Task: estimate the HSE06 hybrid DFT result for the (100) TaNb5W2 surface (I4/mmm) (11.4 Å thick layer) (remark: doubtful: it includes the strain energy of another functional's geometry).
Answer: surface formation energy 2.6 J/m^2

Task: estimate the SevenNet-l3i5 (machine-learned potential) result for the (110) surface of Zr4VCN4 (I4mm) (6.8 Å film).
Answer: surface formation energy 1.2 J/m^2